First-principles data

Task: estimate the optB88-vdW result for a sheet of WSTe in P63mc (1 layer) (remark: doubtful).
Answer: electron affinity (EA) 3.25 eV